MACE-MPA-0 (machine-learned potential) run on SnBi3O7 [#20] (remark: without LO-TO splitting) finished: maximum zone-center phonon frequency (no LO-TO splitting) = 641 cm-1